First-principles data

With r²SCAN, we obtain for trigonal Fr1 Nd1 O8 S2 (P-3, No. 147) an electron DOS effective mass of 1.8 m_0, a CB effective density of states at room temperature of 5.9e+19 cm^-3, an energy separation between the two lowest conduction bands of 0.18 eV, a hole mass of 9.2 m_0, an effective hole mass for density of states calculations of 15 m_0 and a 300 K effective density of valence-band states N_V of 1.5e+21 cm^-3.

With r2SCAN+U+rVV10, we obtain for MnSb2F12 (P-1) a 2p-projected electron count per F site in the occupied bands of 5.6 and a fluorine 2p band centre (filled states only, valence band top at zero) of -3.57 eV.